crystal, symmetry, system, method, remark, result
hcp Ru(10-10) / hcp Ru(10-10) interface with 3.5 O atoms per nm² inserted, -, "from bottom to top, no twist between close-packed directions", r2SCAN, an idealized interface, σ_Bader(O) -3.0 e/nm²
amorphous-phase SiO2, -, "reaction Si-O + CH3OH → Si-OCH3 + H-O of one molecule with one Si-O bond, one bond chosen as representative, 1.61 Å long, coordination 4 O at the attacked Si and 2 Si at the leaving O, angle at that O 158°", PBE0-D3(BJ) on r²SCAN+rVV10 geometries, "barely checked against measurements; a learned potential made the glass; probably about 0.2 eV too low, to judge by coupled cluster on molecules", TS energy (relative to the isolated molecule and bare glass) 1.35 eV; ETS − E(lowest state of the molecule beside the bond) 1.61 eV
the reaction CH3N(C)CH2C* → CH3NC* + CH2C* on Al/Co-terminated CoAl(110), -, -, optB88-vdW//rev-vdW-DF2, the same calculation in rev-vdW-DF2 missed its lab check, activation energy (Ea) relative to the adsorbed reactant state 0.95 eV
"thermal ALD of TiSi2 on Si-terminated C54-TiSi2(111) from Ti(CH3CH(CH3)O)4, then SiCl4, then H2", -, "doses: 10 Pa for 2 s then 100 Pa for 10 s then 100 Pa for 10 s, with 5 s purges", a mean-field microkinetic model on rev-vdW-DF2 (worse than guessing on published processes), "this model missed its lab check; the model has no sink for the precursor's carbon, so any that stays limits growth; saturation is unsure, as dense layers rebuild the surface; no growth of TiSi2, with solid TiC favoured; that may be false, as this functional puts deposition too far uphill; not yet steady", net Si growth per cycle at 200 °C 0.010 atoms/nm²; net Ti growth per cycle at 200 °C 0.00 atoms/nm²
"amorphous Si3N4, surface groups: 4.3 NH2/nm² + 4.3 NH/nm²", -, "reaction [C5H7O2]* + Hf(OtBu)4 → OtBu* + [C5H7O2]Hf(OtBu)3 (Hf(OtBu)4 = tetrakis(tert-butoxo)hafnium) at a full inhibitor layer of acetylacetone (enol) (bound by Hacac + NH2* → C5H7O2* + NH3; 3.4 per nm²), less one molecule per cell,, lateral cell area: 1.16 nm²", ωB97M-V//r²SCAN+rVV10, "not checked against measurements; from a constrained structure, not a true saddle; its edge-sharing tetrahedra may be unusually reactive; one patch of a glass that a learned potential made; the slab has a lower form", TS energy relative to separated reactants 3.30 eV
free pair of neutral lithium and aluminum atoms, -, "lowest electronic state found, positive when Al carries the partial positive charge", scalar-relativistic r²SCAN, -, dipole at 2 Å internuclear separation -3.75 D; dipole at 2.2 Å internuclear separation -4.10 D
"N2O adsorbed on hydroxylated anatase TiO2(001), with 4.7 terminal OH per nm²", -, "coverage 0.78 per nm², intact", rev-vdW-DF2//r²SCAN+rVV10, not checked against measurements; the real surface's reconstruction is left out, "E_slab+ads − E_slab − E_ads,free -0.28 eV"
2H-MoS2, "P63/mmc, #194", Cr interstitial, r²SCAN+rVV10 with HSE06 band edges, a lower state may be missing; less sure for a partly filled d or f shell; a charge may not be stable, (2+/1+) CTL above the VBM 0.20 eV; (2+/1+) CTL below the CBM 1.28 eV
hexagonal AlN, "P63mc, #186", "hexagonal wurtzite, hydrostatic pressure held at 8 GPa, stretched along [2-1-10], other stresses kept at their hydrostatic values, stress and strain zeroed after pressurization", RPBE, -, true stress σ at a tensile strain of 15% 30.3 GPa; true stress σ at a tensile strain of 15.6% 30.1 GPa; true stress σ at a tensile strain of 15.9% 30.1 GPa
splitting of the silicon–chlorine bond of Si(SiH3)3–Cl (a cluster mimicking silicon etched with a halogen) by OH⁻ in water, -, "adduct-free direct pathway, 1 M etchant, 3 added explicit waters", ωB97M-V/SMD//B3LYP-D4, "this method missed its lab check; rough, as its top isn't a saddle", activation free energy at 25 °C (largest rise from the reactants or any earlier minimum) 40.4 kJ/mol; log10(k_Eyring/s⁻¹) per bond at 25 °C with 1 mol/L etchant 5.7
wurtzite AlN with Sc on 16.7% of the cation sites, -, "(0001) film at +2% biaxial strain, one quasi-random Al40Sc8N48 cell", r²SCAN+rVV10, not checked against measurements, a 3.244 angstrom; c 4.902 angstrom
layered Ruddlesden-Popper perovskite Sr5Ti4O13, -, "(001) epi layer, fully strained to SrRuO3, sp. gr. C1c1", PBEsol, not checked against measurements; its symmetry isn't settled, "total-energy difference (strained minus stress-free cell) 6.2 meV per formula unit; mean biaxial stress (negative if compressive) 0.9 GPa; epitaxial strain (biaxial, positive if tensile) 0.37 %"
InGaZnO4 with an amorphous structure, -, "Ga atom (bonded to 5 O; 3.82 Å from the defect) at an O vacancy (charge 0; the missing O was bonded to 3 In and 1 Zn; nearest metals Zn at 1.6 Å, In at 1.6 Å, In at 2.3 Å, In at 2.5 Å and Ga at 3.6 Å)", LAK on r²SCAN geometries, "such values missed their lab check; a learned potential made the glass; the sign means little, as η is near 1", C_Q (e²qQ/h) of ⁷¹Ga 13.7 MHz
adsorbed BF3 on Ir(211), -, -, rev-vdW-DF2, this method missed its lab check on binding energies, free energy of adsorption with harmonic vibrational contributions at 200 °C and 10 Pa 0.80 eV; free energy of adsorption with harmonic vibrational contributions at 300 °C and 10 Pa 1.00 eV; free energy of adsorption with harmonic vibrational contributions at 400 °C and 10 Pa 1.20 eV
"single Ti atom on a freestanding h-BN sheet, one layer thick, with a divacancy", -, "adsorbed state, relaxed", r²SCAN+rVV10, this method missed its lab check, vertical distance from the sheet midplane 0.98 angstrom
Si–Si oxidation by ClO⁻(aq) in silicon modeled as the SiH2(SiH3)-SiH3 cluster, -, "3 additional explicit water molecules, 1 M etchant, stepwise oxidation", ωB97M-V/SMD//B3LYP-D4, this method missed its lab check, activation free energy at 25 °C (largest rise from the reactants or any earlier minimum) 60.1 kJ/mol; log10(k_Eyring/s⁻¹) per bond at 25 °C with 1 mol/L etchant 2.3; per-bond log_10(k_TST/L mol⁻¹ s⁻¹) at 25 °C in the dilute limit 2.3
porous OSG (SiCOH) network of composition Si27C18O45H54 with three Si atoms for every two methyl groups, -, "one CH4 molecule, at the saddle point for passage through one cell's bottleneck, whose centre lies 2.79 Å from the closest atom of the undistorted glass network, closest approach 2.40 Å between H and H", r²SCAN+rVV10, "the glass is a bond-switching model; what the saddle joins is unconfirmed; one of the path's saddles is unconfirmed, so the barrier may be too low; a lower path may be missing; the top is approximate, as no saddle converged", harmonic wavenumber ν̃ of the 13th highest guest mode in a rigid glass matrix 100 cm-1
Si30C10O55H30 supercell representing OSG (SiCOH) with 1 terminal methyl per 3 Si, -, "reaction Si-CH3 + NH3 → Si-NH2 + CH4 of one molecule with one Si-CH3 bond, one site picked for a low-lying product, d(Si–C) = 1.83 Å, attacked Si bound to 3 O + 1 C, leaving C to 3 H + 1 Si, ∠Si–C–X = 109°, 112°, 113°", transition-state theory on r²SCAN+rVV10, not checked against measurements; the glass is a bond-switching model; no tunnelling or back reaction, "log₁₀(k0/s⁻¹) at 25 °C, with the zero-point term absorbed into the prefactor k0 16.4; log10 rate coefficient (s⁻¹, molecule already at the bond, 400 °C) -0.4; lg r at 400 °C (reaction frequency r per bond in s⁻¹, gas uptake equilibrated at 1 bar) -9.2; log₁₀(k0/s⁻¹) at 400 °C, with the zero-point term absorbed into the prefactor k0 14.7; log10 rate coefficient (s⁻¹, molecule already at the bond, 900 °C) 5.6; lg r at 900 °C (reaction frequency r per bond in s⁻¹, gas uptake equilibrated at 1 bar) -2.8"
wz-ZnO with a cation-site Cd concentration of 25%, -, "(0001)-oriented film at +2% biaxial strain, single Zn36Cd12O48 special quasirandom structure", r²SCAN+rVV10, this method missed its lab check, "ε∞,⊥ 5.06; high-frequency dielectric constant parallel to the c axis 4.96"
Al on Mo's site in free-standing monolayer 2H-MoSe2, -, -, dielectric-dependent range-separated hybrid r²SCAN, such values missed their lab check, (1−/2−) CTL above the VBM 2.17 eV; (1−/2−) CTL below the CBM 0.27 eV; position of the -1/-2 defect transition level relative to E_vac -3.82 eV
wurtzite AlN with Mg on 25% of the cation sites and Ta on 12.5% of the cation sites, -, "(0001) film at -1% biaxial strain, one quasi-random Al30Mg12Ta6N48 cell, uniform polarization reversal through the layered hexagonal structure", HSE06 on r²SCAN+rVV10 geometries, not checked against measurements, polarization switching barrier 298.3 meV per formula unit
"a 4-atom Ru cluster on TiN(111), with a full layer of O in the places of the next N, and H on one O in three", -, -, r²SCAN+rVV10, "an idealized termination; this method missed its lab check; reactions weren't searched for, so a lower one may exist", ΔE (surface-bond-breaking vs lowest-energy intact configuration) -1.12 eV
hydrogen ion (proton) bound to O at the 180° ferroelectric domain wall on (100) in polar orthorhombic (Pca2₁) HfO2, -, "no sign change of the tetragonal X2⁻ mode, polar layers in register, net charge +1, defect at fractional position (0.25, 0.75, 0.25) of the nonpolar parent, O site with CN = 3, wall area 51 Å² per defect", r²SCAN+rVV10, -, shortest H bond length at the most stable site at the domain wall 0.97 angstrom; net Bader charge of H at its preferred position at the wall 0.57 e; distance from H to its nearest bonded neighbour in the preferred domain 0.97 angstrom; Bader charge of H in its preferred domain 0.57 e
"fluorinated β-Ga2O3(010), with 11.6 F per nm²", -, "reaction Ga(HCOO)* + F* + HCOOH(g) → Ga(HCOO)2* + HF(g) at a top Ga atom (originally bonded to 3 F and 2 O), 1.37 nm² cell", RPBE//r²SCAN+rVV10, "not checked against measurements; the surface is metastable, as it has a lower form", ligand uptake energy (negative = exothermic) 0.08 eV
"SiHCl3 + SiF2 → SiHCl2SiClF2 (insertion, gas phase)", -, -, ωB97X-D3(BJ), -, product Si-Cl distance for the bond that was broken 3.56 angstrom; Mayer bond order of the broken Si-Cl bond in the product 0.03; Si-Si distance (new bond in the product) 2.32 Å; Si-Si Mayer bond order (new bond in the product) 0.89; product Si-Cl bond length (bond formed by the reaction) 2.02 angstrom; Mayer bond order (MBO) of the newly formed Si–Cl bond in the product 1.24
antiparallel bilayer of boron phosphide on MoS2 in AbA Ac stacking, -, "anion positions in capital letters, lowest plane first, strained to remove the lattice mismatch", HSE06-D3(BJ) on r²SCAN+rVV10 geometries, "not checked against measurements; sensitive to the layer spacing, which this method didn't relax", energy relative to AbA Ba stacking 37.41 meV per unit cell
the gas-phase reaction HfCl3(SMe) → HfCl3 + SMe, -, -, a collision-limit estimate on r²SCAN-D4//PBE0-D3(BJ), not checked against measurements, "log10 k∞ (s⁻¹), upper bound, 200 °C -22.0; log10 k∞ (s⁻¹), upper bound, 300 °C -15.0; log10 k∞ (s⁻¹), upper bound, 400 °C -10.1"
orthorhombic GeAsSe, "Pnna, #52", Cl-for-Se substitution, HSE06, this method missed its lab check, "maximum stable charge state, q_max 1 e; q_min (lowest stable charge state) -1 e"
zinc-blende InP, "F-43m, #216", "H interstitial, defect charge +1, conc. 1E20 cm-3, temp. 300 K, relaxation-time approx., w/o free-carrier scattering", HSE06 (partly with r²SCAN force constants) + T-matrix and Boltzmann transport, "the same calculation in r2SCAN missed its lab check on dopants that give free carriers; the defect's scattering is probably a little low; rough, as an atom is too loosely held to be harmonic", frequency below which phonons carry 50% of the heat 1.4 THz; phonon mean free path at 50% cumulative thermal conductivity 200 nm
gas-phase reaction Mo(CO)5(CNMe) → Mo(CO)4(CNMe) + CO, -, CNMe: methyl isocyanide, ωB97M-V//PBE0-D3(BJ), this method missed its lab check, "bond dissociation enthalpy, ΔH_298 154.0 kJ/mol; G(products) − G(reactants) at 298 K and 1 bar 101 kJ/mol; G(products) − G(reactants) at 500 K and 1 bar 64 kJ/mol; G(products) − G(reactants) at 700 K and 1 bar 27 kJ/mol"
monoclinic (P21/c) Hf0.5Zr0.5O2 with Ce on 6.25% of the cation sites, -, "clamped to the polar phase's (001) plane at -3% biaxial strain, in its own lowest orientation, one quasi-random Hf15Zr15Ce2O64 cell", PBEsol, not checked against measurements, energy referenced to the polar Pca21 film -30.1 meV per formula unit
Ag_Sn point defect in suspended monolayer SnO, -, -, HSE06, "a lower bound, as the guest's own compounds aren't counted; not checked against measurements", "neutral defect formation energy (Sn-rich, Ag from fcc Ag) 2.74 eV; neutral defect formation energy (O-rich, Ag from fcc Ag) 0.39 eV"